Computed values

ωB97M-V//ωB97X-D3(BJ) run on the gas-phase dissociation GaMe3(NMe3)⁺ → GaMe2(NMe3)⁺ + CH3 (remark: not checked against measurements) finished: dissociation energy D_0 = 0.39 eV
r2SCAN with half a core hole run on a-In–Ga–Zn–O with cation ratio In:Ga:Zn = 1:3:2, O atom (of a hydroxyl; neighbours Ga at 1.84 Å (which has 4 O), In at 2.17 Å (6 O); H at 0.997 Å; 1.0 Å from the defect) at interstitial H (charge +1; as a hydroxyl; nearest metals Zn at 2.4 Å, Ga at 2.4 Å, In at 2.7 Å, Zn at 3.1 Å and In at 3.1 Å) (remark: such values missed their lab check; a learned potential made the glass) finished: oxygen K-edge absorption threshold shift ΔE relative to the same atom in the absence of the defect = 1.79 eV, centre-of-gravity shift of the O K-edge absorption spectrum with respect to the same atom in the defect-free cell = 1.52 eV
r2SCAN+rVV10 run on anatase TiO2 with 2 Al for Ti and 1 O vacancy in 8 formula units, lowest arrangement found, stress-free, space group P-1 (remark: not checked against measurements; the anatase cell is partly reconstructed; a lower form of the anatase cell exists) finished: VBM O fraction = 0.95, normalized projection of the CBM onto Ti atoms = 0.97
transition-state theory on ωB97M-V//r2SCAN+rVV10 run on amorphous HfO2 with 6.7 OH per nm², reaction O-H* + Hf(MeCp)2Me(OMe) → O-Hf(MeCp)2(OMe)* + CH4 (Hf(MeCp)2Me(OMe) = methoxo(methyl)bis(methylcyclopentadienyl)hafnium) at a full inhibitor layer of butanethiol (bound by BuSH + OH* → C4H9S* + H2O; 3.3 per nm²), less one molecule per cell,, 1.19 nm² cell, gas at 10 Pa (remark: not checked against measurements; one patch of a glass that a learned potential made; with estimated vibrations) finished: log10 of the net rate per site in s⁻¹ at 150 °C, for this reaction in the absence of competing ones = 0.3, log10 of the net rate per site in s⁻¹ at 250 °C, for this reaction in the absence of competing ones = -0.8, log10 of the net rate per site in s⁻¹ at 350 °C, for this reaction in the absence of competing ones = -1.5
PBE0-D3(BJ)/SMD//B3LYP-D4 run on Si–Si bond-breaking reaction between OH⁻ and SiH(GeH3)(SiH3)-SiH3, a cluster model for SiGe, in water, 3 extra explicit H2O, [etchant] = 1 M, associative pathway (remark: this method missed its lab check; the change with temperature is unreliable) finished: log10(k_Eyring/s⁻¹) per bond at 80 °C with 1 mol/L etchant = 1.5
B3LYP-D4/C-PCM with no outer waters run on uncharged aqueous species [Ti(NH3)(OH)4], singlet, trigonal-bipyramidal structure finished: r(Ti–NH₃) = 2.284 Å, shortest titanium–hydroxide bond length = 1.842 Å, longest Ti–O(hydroxo) distance = 1.869 Å
r2SCAN+rVV10 run on vacancy-compensated Dy-doped ZrO2 (monoclinic, P21/c) with 18.8% Dy on cation sites and 4.69% vacancies on O sites, no applied stress, one SQS realization with cell contents Zr26Dy6O61 finished: lattice parameter β of the monoclinic cell = 98.4 deg, unit-cell volume per cation site = 36.05 Å3
HSE06 run on ZB GaAs, V_As defect, charge 0, spin 1/2, about Cs symmetry, nucleus: Ga with 4 As at 2.45 to 2.46 Å, 4.13 Å from the atom with the most spin (remark: this charge is never the stable one; the isotropic part lacks core polarization) finished: A_iso(⁶⁹Ga) = 113 MHz, dipolar hyperfine coupling T(⁶⁹Ga) (A∥ = A_iso + 2T) = 5.32 MHz
RPBE//rev-vdW-DF2 run on reaction RuCp2* → Ru(cyclo[CCHCHCHCH])(Cp)* + H* on Ru(0001) precovered with 1.3 (Cp) per nm², slab cell with a surface area of 1.59 nm² (remark: the reactant is unbound in this method, so this means little) finished: activation energy from the adsorbed reactant = 0.75 eV
r2SCAN on HSE06 geometries run on 4H-SiC, Ti_i defect, 4H polytype, charge +1, spin 3/2, about C3v symmetry, nucleus: Ti with 6 C at 2.12 to 2.34 Å and 6 Si at 2.22 to 2.47 Å, part of the defect and with the most spin (remark: transition-metal guests' couplings missed their lab check; much of the isotropic part may be the PAW potential's error; the orbital term is left out, and may be large; in a test radical the isotropic part was over 25% off the all-electron value) finished: isotropic hyperfine parameter a for ⁴⁷Ti = 6.57 MHz
r²SCAN run on wurtzite GaN in P6_3mc, #186, V_Ga-F_N, overall spin moment 2 μB when the defect charge is +1, 1 μB when it is 0 (remark: the spin is unsure; such barriers missed their lab check, and real ones can be far lower) finished: Eb (Marcus), electron capture, q = +1 = 1.21 eV, classical barrier to hole trapping by the defect in charge state 0, from configuration-coordinate curves = 0.06 eV, Marcus activation energy for hole capture by the defect in charge state 0 = 0.06 eV
PBEsol + transition-state theory with r2SCAN vibrations run on the Pd adatom on Pd-terminated Fe2P-type Pd2Si(11-20), ideal cut, lowest-energy termination (remark: the same calculation in r2SCAN missed its lab check on pure metals' adatoms; the vibrations may not be converged with the k-points; this ideal face wouldn't be stable in equilibrium; the crystal distorts easily, so it may depend on the cell; may be far off, as the crystal is nearly unstable; an unusually small prefactor, for which the harmonic approximation is untested) finished: log10 of the single-defect diffusivity in the [001] direction in cm² s⁻¹ at 300 °C = -12.9
HSE06 on r2SCAN geometries run on Si in Fd-3m, Sb on Si's site at the Frank partial of interstitial type, Burgers vector 1/3⟨111⟩, line along ⟨110⟩, fault plane (111), core structure: 5/7 ring, with every atom fourfold, one defect per 15.4 Å of line (remark: not checked against measurements) finished: most stable charge state at the dislocation core with the Fermi level at mid-gap = 1 e, stable q (bulk site, EF − EV = Eg/2) = 1 e
r²SCAN run on amorphous In-Ga-Zn oxide (In:Ga:Zn = 2:1:2), Zn atom (bonded to 4 O; 2.83 Å from the defect) at interstitial H (charge -1; as H on metal; nearest metals Zn at 1.6 Å, In at 2.0 Å, Zn at 2.8 Å, Zn at 3.5 Å and Zn at 3.6 Å) (remark: not checked against measurements; a learned potential made the glass; usually not the lowest form at this charge; without the cell's charged background, about 0.2 eV higher per unit of positive charge; with the core hole its sign may differ) finished: Zn 1s XPS binding energy shift (initial-state approximation) referenced to the mean of all Zn sites in the defect-free film = 0.35 eV, ΔEB(Zn 1s, initial state) with respect to the same site in the defect-free cell = 0.01 eV
transition-state theory on rev-vdW-DF2//r2SCAN+rVV10 run on a-MoO3 surface (4.1 OH nm⁻²) representing the native oxide of molybdenum, reaction HfI4 → HfI3* + I*, cell footprint 1.46 nm², gas pressure set to 10 Pa (remark: this method missed its lab check on sticking probabilities; a higher saddle may lie on the way; includes a rearrangement of the surface; no saddle was found; one patch of a glass that a learned potential made; the path is probably at a poor site; the product can fall back, so it assumes a further step that takes 1 s) finished: log10 of the net rate per site in s⁻¹ at 150 °C, for this reaction in the absence of competing ones = -1.2, log10 of the net rate per site in s⁻¹ at 250 °C, for this reaction in the absence of competing ones = -3.7, log10 of the net rate per site in s⁻¹ at 350 °C, for this reaction in the absence of competing ones = -5.4, log10 of the net rate per site in s⁻¹ at 450 °C, for this reaction in the absence of competing ones = -6.6
optB88-vdW//r2SCAN+rVV10 run on bare Cu(111), tricarbonyl(trimethylenemethane)ruthenium adsorbed on a full inhibitor layer of trichloro(propyl)silane (bound by Si(nPr)Cl3 → SiC3H7Cl2* + Cl*; 2.0 per nm²), 1.48 nm² cell (remark: not checked against measurements) finished: adsorption energy for molecular (undissociated) adsorption, negative if favourable = -0.68 eV